Simulation summary

hybrid DFT (HSE06) run on monoclinic zirconia (space group P2_1/c), Mg_Zr–C_O, charge +1, spin 1/2, on the O site with 3 Zr at a mean 2.09 Å, about C1 symmetry, nucleus: Zr with 6 O at 2.02 to 2.33 Å and 1 C at 2.36 Å, 2.36 Å from the atom with the most spin (remark: this charge is never the stable one; the isotropic part lacks core polarization) finished: axial hyperfine parameter b of ⁹¹Zr (defined by A∥ = a + 2b) = -6.78 MHz